## Si dangling bond (backed by three O) with added Br near the interface of SiO2 on Si0.75Ge0.25(110) strained to Si, in the amorphous SiO2, 4.3 Å away from interface 2
HISS results
remark: one site in one model; the site was built around H, so may be tight; a lower structure may be missing; not checked against measurements
passivation energy referenced to molecular Br2 (negative = exothermic, EF at mid-gap of Si0.75Ge0.25): -2.62 eV
defect passivation reaction energy from HBr evolving 1/2 H2, exothermic negative, EF at midgap of Si0.75Ge0.25: -2.05 eV